DFT results

[RPA@PBEsol] NiFe2B2 [Immm] (remark: doubtful: it includes the strain energy of another functional's geometry): mixing energy relative to Fe3B2 and Ni3B2 in the Immm structure = -43.62 meV/atom
[PBEsol] Ni5FeB4 [C2/m] (remark: doubtful: the cell and its end members may not have kept one structure): mixing energy relative to Fe3B2 and Ni3B2 in the Immm structure = 53.73 meV/atom
[MACE-MPA-0 (machine-learned potential)] Ni2FeB2 [C2/m] (remark: doubtful: it relaxed to a cell whose proportions differ from the given one's by over 8%): mixing energy relative to Fe3B2 and Ni3B2 in the Immm structure = 108.1 meV/atom